barium monoferrite (BaFe2S4) (I4/m) / GGA-PBE / electron band mass 4.44 mₑ
Cs4BiTaCl12 (R-3m) / GGA-PBE / hole eff. mass (directional harmonic avg.) 3.328 mₑ
SnCdO2 (tin cadmium oxide) (P21/m) / r2SCAN+D3(BJ) (remark: doubtful) / computed direct gap E_g,dir 1.272 eV
Ge2Pb5C (Pm) / PET-MAD-S 1.6 (machine-learned potential) (remark: doubtful: it relaxed to a cell whose proportions differ from the given one's by over 8%) / V/N 28.6 Å³ per atom